DFT results

Formula  Symmetry  Method  Density [g/cm³]  Mean distance to the nearest neighbour [Å]  Lattice constant a [Å]  Mean distance from the Na site to its 8 nearest neighbours [Å]
ScNaF4  R-3m  DFT (PBE)  3.145  2.151  3.775  2.475